{"formula": "CdP2H", "sg": "P2/c", "xc": "DFT-r2SCAN", "formation enthalpy [eV per atom]": -0.11}
{"formula": "Sc33As8S32", "sg": "C2/m", "xc": "r2SCAN+rVV10", "formation enthalpy [eV per atom]": -2.04}